{"formula": "gaseous ScBr3", "case": "10 Pa in a N₂ background of 100 Pa", "xc": "unimolecular rate theory on CCSD(T)//PBE0-D3(BJ)", "remark": "the same calculation in ωB97M-V missed its lab check on main-group rates; the vapour is mostly oligomers, which may decompose faster; faster routes may be missing; the program warned about an electronic state", "log10 of an upper bound on the total one-step unimolecular decomposition rate by way of monomers in s⁻¹ (100 °C)": -56.6, "log10 of an upper bound on the total one-step unimolecular decomposition rate by way of monomers in s⁻¹ (200 °C)": -40.5, "log10 of an upper bound on the total one-step unimolecular decomposition rate by way of monomers in s⁻¹ (300 °C)": -30.1, "log10 of an upper bound on the total one-step unimolecular decomposition rate by way of monomers in s⁻¹ (400 °C)": -22.8}
{"formula": "F⁻ formation from gas-phase TaF₅(CO)⁻ by neutral loss of TaF₄(CO)", "xc": "ωB97M-V//ωB97X-D3(BJ)", "remark": "not checked against measurements", "dissociation energy at 0 K [eV]": 4.36}
{"formula": "amorphous In-Ga-Zn-O (In:Ga:Zn = 5:1:6)", "case": "O atom (bonded to 1 In and 3 Zn; 3.96 Å from the defect) at interstitial H (charge +1; as a hydroxyl; nearest metals Zn at 2.3 Å, Zn at 2.5 Å, In at 2.5 Å, In at 2.7 Å and In at 2.9 Å)", "xc": "r2SCAN meta-GGA", "remark": "not checked against measurements; a learned potential made the glass; without the cell's charged background, about 0.2 eV higher per unit of positive charge; with the core hole its sign may differ", "initial-state O 1s binding-energy shift (relative to its element's mean in the defect-free film) [eV]": 0.05, "initial-state O 1s binding-energy shift (relative to the same atom without the defect) [eV]": 0.10}
{"formula": "InGaZnO₄ (R3m) with [Hf_Ga] = 7.7×10²⁰ cm⁻³ (6.25% of all Ga sites)", "case": "crystal with separate Ga and Zn layers, neutral dopants in a periodic supercell, undoped r2SCAN lattice parameters, without SOC", "xc": "TASK on r2SCAN geometries", "remark": "not checked against measurements", "Fermi level above the conduction band edge [eV]": 0.903}
{"formula": "amorphous hydrogenated silicon nitride (SiN:H) with 20 atomic percent hydrogen (simulation cell Si₄₄N₆₂H₂₆)", "case": "reaction Si-N + NH3 → Si-NH2 + H-N of one molecule with one Si-N bond, at one 1.79 Å bond picked for a low transition state and for a low product, with the attacked Si bonded to 1 H and 3 N, and the leaving N to 1 H and 2 Si at angles of 109° and 136° to the bond", "xc": "r2SCAN+rVV10", "remark": "the glass is a bond-switching model; includes a lasting rearrangement of the glass", "zero-point correction to the energy of the molecule beside the bond before it reacts (relative to the free gas and the empty glass) [eV]": 0.09, "zero-point correction to the transition-state energy (relative to the free gas and the empty glass) [eV]": -0.01, "zero-point correction to the reaction energy (from the free gas and the empty glass) [eV]": 0.12}
{"formula": "the reaction Ru(cymene)(tmm)* + O* → Ru(CH2C(CH)CH2)(cymene)* + OH* on Ru(0001)", "case": "cymene: p-cymene, tmm: trimethylenemethane", "xc": "harmonic transition-state theory on optB88-vdW//rev-vdW-DF2", "remark": "the same calculation in rev-vdW-DF2 missed its lab check on barriers", "log10 of the forward rate constant in s⁻¹ (200 °C, per site at unit coverages)": 0.9, "log10 of the forward rate constant in s⁻¹ (300 °C, per site at unit coverages)": 3.1, "log10 of the forward rate constant in s⁻¹ (400 °C, per site at unit coverages)": 4.6, "log10 of the backward rate constant in s⁻¹ (300 °C, per site at unit coverages)": -16.2}
{"formula": "Cl in place of one Si atom 0.6 Å below the Si-terminated hexagonal MoSi2(10-11) surface", "case": "Cl displaced from the lattice site after relaxation", "xc": "rev-vdW-DF2", "height of Cl above the clean surface's top atoms [Å]": 0.25, "displacement of Cl from the lattice site [Å]": 1.42, "distance from Cl to the nearest Mo [Å]": 2.46, "Bader charge of Cl [e]": -0.57, "largest displacement of a host atom [Å]": 1.04}
{"formula": "β-Ga2O3", "sg": "C2/m", "case": "Be on Ga's site, in its lowest form at each charge", "xc": "HSE06 hybrid DFT", "remark": "not checked against measurements", "lowest principal value of the elastic dipole (positive if it expands the crystal) (charge -1, Fermi level at the valence band top) [eV]": -9.4, "middle principal value of the elastic dipole (positive if it expands the crystal) (charge -1, Fermi level at the valence band top) [eV]": -8.7, "highest principal value of the elastic dipole (positive if it expands the crystal) (charge -1, Fermi level at the valence band top) [eV]": -6.6}
{"formula": "the reaction Ti(N(CH3)2)2Cl* → Ti(N(CH3)2)2* + Cl* on N/Ti-terminated TiN(100)", "xc": "harmonic transition-state theory on RPBE//rev-vdW-DF2", "log10 of the forward rate constant in s⁻¹ (200 °C)": 3.5, "log10 of the forward rate constant in s⁻¹ (300 °C)": 5.2, "log10 of the forward rate constant in s⁻¹ (400 °C)": 6.4, "log10 of the backward rate constant in s⁻¹ (300 °C, per site at unit coverages)": 8.4}
{"formula": "polar Pca2₁ orthorhombic ZrO₂", "case": "+1% biaxially strained (001) film, homogeneous polarization reversal, O ions traversing the metal planes, Pbcm path", "xc": "DFT (PBEsol)", "remark": "not checked against measurements", "switching barrier [meV per formula unit]": 138.4, "spontaneous polarization (half the charge switched along c) [μC/cm²]": 67.5}
{"formula": "a free-standing (101) film of 6 cation layers cut from tetragonal (P42/nmc) HfO2", "case": "indexed on a 3.6 × 3.6 × 5.2 Å cell, bare, doped with 1 Ti for Hf per 45 Å² cell, dopants in the second cation layer", "xc": "LDA on r2SCAN+rVV10 geometries", "remark": "the same calculation in r2SCAN+rVV10 missed its lab check; the doped film is only metastable", "segregation energy from the film's middle (negative if favorable) [eV per Ti]": -0.093}
{"formula": "GaAs (F-43m) with C on 6.25% of the Ga sites (1.4×10²¹ cm⁻³)", "case": "periodic array of neutral dopants, at the undoped r2SCAN lattice, no spin-orbit coupling", "xc": "HSE06 on r2SCAN geometries", "remark": "not checked against measurements; its carriers are neither clearly free nor bound", "theoretical mean energy of the majority-spin impurity band in the gap (above the valence band edge) [eV]": 1.27, "theoretical bottom of the majority-spin impurity band in the gap (above the valence band edge) [eV]": 0.43, "theoretical top of the majority-spin impurity band in the gap (above the valence band edge) [eV]": 1.40, "filling of the majority-spin impurity band in the gap [%]": 75, "share on C of the majority-spin impurity band in the gap [%]": 19, "share on C's neighbors of the majority-spin impurity band in the gap [%]": 34}
{"formula": "gadolinium-doped wurtzite AlN (8.33% of cation sites)", "case": "(0001) epitaxial film, -3% biaxial strain, alloy modeled by one Al₄₄Gd₄N₄₈ SQS", "xc": "r2SCAN+rVV10", "remark": "this method missed its lab check", "optical permittivity perpendicular to c": 4.49, "optical permittivity along c": 4.71}
{"formula": "SiCl₂OC(CH₃)(CHC(CH₃)(O)) on the Si-termination of NiSi₂(111)", "xc": "rev-vdW-DF2", "remark": "this method missed its lab check", "formation energy (against CH4(g), H2O(g), SiH4(g), HCl(g) and H2(g)) [eV]": 1.17}
{"formula": "gaseous CBr3", "case": "name: tribromomethyl radical", "xc": "ωB97M-V//ωB97X-D3(BJ)", "C 2p share of the orbital emptied by vertical ionization [%]": 47, "Br 4p share of the orbital emptied by vertical ionization [%]": 46, "root-mean-square radius of the orbital emptied by vertical ionization [Å]": 1.8}
{"formula": "rock-salt magnesium oxide", "case": "cobalt substituting for magnesium (CoMg)", "xc": "DD-RSH-CAM", "remark": "a charge may not be stable; the carriers may be the host's own; this method missed its lab check", "highest stable charge [e]": 3}
{"formula": "isolated neutral B–Br diatomic system", "case": "lowest state identified, spin-unrestricted SCF", "xc": "scalar-relativistic LDA", "remark": "unlike r2SCAN's", "net number of unpaired spins (0.7 Å apart)": 0.00}
{"formula": "NH₂/NH-terminated amorphous Si₃N₄ (4.3 NH₂/nm², 4.3 NH/nm²)", "case": "reaction [C2F3O2]* + HfCp(NMe2)3 → NMe2* + [C2F3O2]Hf(C5H5)(NMe2)2 (HfCp(NMe2)3 = (cyclopentadienyl)tris(dimethylamido)hafnium) at a full inhibitor layer of CF3COOH (bound by CF3COOH + NH2* → C2O2F3* + NH3; 3.4 per nm²), less one molecule per cell,, lateral cell area: 1.16 nm²", "xc": "r2SCAN+rVV10", "remark": "not checked against measurements; its edge-sharing tetrahedra may be unusually reactive; one patch of a glass that a learned potential made; the slab has a lower form", "reaction energy (from the separated reactants to the adsorbed products) [eV]": -1.41, "reaction energy (from the separated reactants to the separated products) [eV]": -0.65}
{"formula": "Si(110), with one H on each top Si atom, after replacing 4.8 H per nm² by Br", "case": "removal of one surface atom as SiBr4(g), 1.25 nm² cell", "xc": "RPBE//r2SCAN+rVV10", "remark": "not checked against measurements; an upper bound", "removal energy (at the easiest site found, with any ligands taken from the surface) [eV]": 4.02}
{"formula": "Cu at the Σ9 (221)[1-10] symmetric tilt grain boundary in fcc Al", "case": "one solute atom per 0.96 nm²", "xc": "r2SCAN meta-GGA", "remark": "this method missed its lab check", "segregation energy from a substitutional site in bulk Al (negative if bound) (most stable site) [eV]": -0.36}
{"formula": "COOH* → CO* + OH* on Al/Sc-terminated Al₃Sc(111)", "xc": "harmonic transition-state theory on optB88-vdW//rev-vdW-DF2", "remark": "the same calculation in rev-vdW-DF2 missed its lab check on barriers", "log10 of the forward rate constant in s⁻¹ (200 °C)": 9.9, "log10 of the forward rate constant in s⁻¹ (300 °C)": 10.7, "log10 of the forward rate constant in s⁻¹ (400 °C)": 11.3, "log10 of the backward rate constant in s⁻¹ (300 °C, per site at unit coverages)": -1.5}
{"formula": "oxygen vacancy (V_O) close to the interface between amorphous Al₂O₃ and amorphous In₃GaZn₂O₈", "case": "d = 5.2 Å from interface 2 into a-Al₂O₃, local coordination 3 × Al", "xc": "HSE06 hybrid DFT", "remark": "one site in one model; one charge is only metastable; the defect moves or rebonds away from this site; a lower structure may be missing; this method missed its lab check; includes rebonding", "vertical level above valence band of amorphous In3GaZn2O8 (charge +1 to +2) [eV]": 1.23, "mass-weighted displacement ΔQ between the charge states (+2/+1) [amu^½ Å]": 13.9}
{"formula": "amorphous SiO₂ bearing 4.1 OH groups per square nanometer", "case": "C atom (in C4H12NSi; bonded to 3 H and C; one of 3 alike) of the adsorbed product of the step O-H* + SiH2(NHtBu)2 → O-SiH2(NHtBu)* + tBuNH2, adsorbed at an areal density of 0.69/nm²", "xc": "HSE06 ΔSCF on r2SCAN+rVV10 geometries", "remark": "its lab check passed, but had no case like this; one small patch, and a learned potential made the glass; the surface is metastable, as it has a lower form; the product may have lower forms", "core-level C 1s binding energy (from the vacuum level of the adsorbate-free surface, calibrated to one measured line) [eV]": 290.02}
{"formula": "elementary step CHOH* → HCO* + H* on β-Mo₂N(001) (Mo/N termination)", "xc": "harmonic transition-state theory on optB88-vdW//rev-vdW-DF2", "remark": "the same calculation in rev-vdW-DF2 missed its lab check on barriers; the program warned about an electronic state", "log10 of the forward rate constant in s⁻¹ (200 °C)": 7.6, "log10 of the forward rate constant in s⁻¹ (300 °C)": 8.5, "log10 of the forward rate constant in s⁻¹ (400 °C)": 9.2}